DFT results

triclinic Pr2Mo4O15 (P-1); r2SCAN (remark: 4f moments left out); net magnetic moment μ 0.00 μB per atom
rutile tin dioxide; r2SCAN; O2 release energy 5.61 eV per molecule; first-step weight loss due to O2 release 21.2 %
monoclinic Pr2SnSi2Se8 (Cc); r2SCAN; shear modulus of elasticity 13 GPa; elastic modulus 33 GPa
tetragonal NdCoSi3 (I4mm); r²SCAN, quasi-harmonic to first order; mean linear thermal expansion coefficient at 300 K from r2SCAN 10.5 ×10⁻⁶ K⁻¹; r2SCAN average linear TEC in the range 300–1000 K 11.4 ×10⁻⁶ K⁻¹; Grüneisen γ (300 K, r²SCAN) 1.69; r2SCAN thermal pressure coefficient at 300 K 3.87 MPa/K
monoclinic Ca3SiBr2 (C2/m); diffusion Monte Carlo on cohesion (with LDA's fixed nodes); diffusion Monte Carlo cohesive energy 3.49 eV atom⁻¹
CaPt2Si (P6222); r2SCAN; volume per atom 19.3 Å³/atom
tetragonal Ta4Fe4Si7 (I4/mmm); r²SCAN+DMFT at 600 K with a fixed double counting, paramagnetic; DMFT-calculated electronic gap of the paramagnet 0.0 eV; DFT+DMFT mass enhancement factor 1.35; DMFT electronic specific heat coefficient per formula unit 36.1 mJ/(mol K²); instantaneous local moment (DFT+DMFT) 1.648 μB; DMFT persistent local moment 0.36 μB
tetragonal Cu2MnGeTe4(111) surface (I-42m); r2SCAN (remark: may be polar); surface energy per unit area 0.41 J/m²
orthorhombic Nb5B6(101) surface (Cmmm); r2SCAN; surface energy per unit area 3.04 J/m²
Ca3LaH8 (Pm-3m); r2SCAN; crystallographic density Dx 2.69 g/cc; E_hull (compound itself excluded from the hull) 28 meV per atom; energy of cohesion 3.07 eV atom⁻¹; density of states at the Fermi level 0.17 per eV per atom
CuHg2AlS4 (I-42m); the RPA on a reaction (on r²SCAN's orbitals); ΔE_RPA for loss of S(s) 0.31 eV per S atom
monoclinic NaBaBO3 (C2/m); r2SCAN; heat of formation -2.74 eV atom⁻¹
orthorhombic Sr6Ni (Pnma); r2SCAN; volume per atom 48.5 Å³/atom
tetragonal HfCoGe2 (P4/nmm); r2SCAN; incompressibility 130 GPa
tetragonal ordered BeTe0.75Se0.25 (P-4m2); r²SCAN+rVV10; crystallographic density Dx 4.92 g/cc; E_hull (compound itself excluded from the hull) 28 meV per atom; energy of cohesion 3.77 eV atom⁻¹
Co3Al2Ge2 (Immm); r2SCAN; incompressibility 159 GPa